Simulation summary

At the MACE-MPA-0 (machine-learned potential) level, CoNiAs (F-43m) shows a bulk modulus of 181 GPa. At the TASK level, Sn2SeTe (Pmn21) (+2.4% uniaxial strain along [100]) shows a hole mass (harmonic mean over directions) of 0.201 m_e. According to rev-vdW-DF2, ordered Mg₀.₅Cd₀.₅SnO₂ (Pmm2) (remark: without LO-TO splitting) has a highest zone-center phonon of 585 cm-1. At the HSE06 level, U2TlSe6 (Immm) shows a magnetic moment of 0.49 μB/atom. According to PBEsol, TmAgSe₂ (P4̄2₁m) has a formation energy of -1.09 eV/atom. At the r2SCAN+D3(BJ) level, NbW₄S₉Te (R3m) shows a formation energy of -0.92 eV/atom. At the r2SCAN level, In₄BAs₃Sb₂ (Cm) (biaxially strained by +2% in the (001) plane, cell otherwise fixed) shows a mean distance to the nearest neighbour of 2.499 Å, a shortest distance from Sb to its first shell of neighbours of 2.340 Å and a longest distance from Sb to its first shell of neighbours of 2.508 Å. According to HSEsol, 6R-TaSe2 (R3m) (-1% biaxial strain in the (0001) plane) has a density of states within about 0.2 eV of the Fermi level of 0.482 states/eV per atom.